| formula | space group | functional | result |
|---|---|---|---|
| La2O2(SeO4) | C2/c | DFT-r2SCAN | rms displacement along one axis at 0 K (La) 0.033 Å; rms displacement along one axis at 0 K (Se) 0.036 Å; rms displacement along one axis at 0 K (O) 0.061 Å |
| Mg₃WO₆ | R3̄, no. 148 | DFT-r2SCAN | rms displacement along one axis at 0 K (Mg) 0.051 Å; rms displacement along one axis at 0 K (W) 0.028 Å; rms displacement along one axis at 0 K (O) 0.055 Å |
| TaO₂ | I4₁/a, no. 88 | DFT-r2SCAN | rms displacement along one axis at 0 K (Ta) 0.026 Å; rms displacement along one axis at 0 K (O) 0.054 Å |
| rhombohedral BN | - | r2SCAN+rVV10 | rms displacement along one axis at 0 K (B) 0.052 Å; rms displacement along one axis at 0 K (N) 0.052 Å |